First-principles data

Q: What does HISS give for O vacancy with added H near the amorphous ZrO₂/amorphous Al₂O₃ interface (within non-crystalline Al₂O₃, 0.9 Å from interface no. 1) (remark: one site in one model; the passivant doesn't stay bonded at the defect; a nearby site is lower; a lower state of another sort isn't counted; includes a wider rearrangement of the stack; its depth differs with its charge; the same calculation in HSE06 missed its lab check)?
A: The thermodynamic charge-state transition energy (+3/+1) measured from the valence band top of amorphous ZrO₂ is 3.52 eV.

Task: estimate the r²SCAN result for interstitial O near the interface of amorphous ZrO2 on amorphous SiO2 (0.6 Å into the amorphous ZrO2 from interface 1, bonded to 2 O at charge +2, bonded to 2 Si + 1 Zr at charge -2) (remark: one site in one model; includes a wider rearrangement of the stack; the defect moves or rebonds away from this site; not converged with the cell's size; an unsure charge correction; its depth differs with its charge; the same calculation in HSE06 missed its lab check).
Answer: thermodynamic charge-state transition energy (+1/-2) measured from the valence band top of amorphous ZrO₂ 0.71 eV